LaF3 (0001), ligand transfer F* + Al(CH3)2(OCH3) → OCH3* + AlF(CH3)2, which hands OCH3 to a top La atom (originally bonded to 9 F), 1.33 nm² surface cell | transition-state theory on RPBE//r2SCAN+rVV10 (remark: r2SCAN+rVV10 missed its lab check on barriers; a higher saddle may lie on the way; a lower path may exist; other bonds change too) | log10 k (k in s⁻¹) at 150 °C, starting from the adsorbed state -0.5 | log10 k (k in s⁻¹) at 250 °C, starting from the adsorbed state 1.9 | log10 k (k in s⁻¹) at 350 °C, starting from the adsorbed state 3.6
(2×1) dimer reconstruction of silicon (100) bearing one chemisorbed hydrogen atom on each dimer atom, reaction Si-H* + SiH2Me2 → Si-SiHMe2* + H2 (ligand exchange on a hydrogen-ended surface), 1.18 nm² supercell | RPBE//r2SCAN+rVV10 (remark: not checked against measurements) | reactant Ead (negative for exothermic adsorption) 0.23 eV | reaction energy from separated reactants to separated products 0.16 eV | energy of reaction with all products still adsorbed, relative to the isolated reactants 0.16 eV | E_des of the gas-phase product 0.01 eV
ligand-transfer intermediate in the gas-phase reaction ZrF4 + BCl3 → ZrClF3 + BCl2F, S = 0, new bonds formed and old bonds not yet broken | r2SCAN-D4//ωB97X-D3(BJ) (remark: not checked against measurements) | enthalpy relative to the separated reactants at 298 K -47.2 kJ/mol
amorphous In-Ga-Zn-O (In:Ga:Zn = 4:1:1), O atom (neighbours Zn at 2.00 Å (which has 4 O), In at 2.14 Å (5 O), In at 2.15 Å (5 O), In at 2.36 Å (6 O)), non-defective cell, melt-quench realization 6, spectrum broadened by 1 eV, photon energies calibrated using the experimental ZnO peak | LAK with a full core hole on r2SCAN geometries (remark: not checked against measurements; a learned potential made the glass) | O K-edge XANES peak height (absolute cross section, peak 1 of 2) 1.16 Mb | O K-edge XAS peak cross-section (peak 2 of 2) 0.75 Mb